Benchmark for Nb3MnS6 (P6322)

Lattice constant c
- calculated, DFT (r2SCAN): 12.56 Å
- expt.: 12.629 Å (ordered 2s-NbS2 superstructure, X-ray powder diffraction)

Density
- calculated, DFT (r2SCAN): 4.73 g/cm³
- calculated, DFT-PBE: 4.8 g/cm³
- calculated, r2SCAN+rVV10: 4.82 g/cm³
- expt.: 4.78 g/cm³ (X-ray)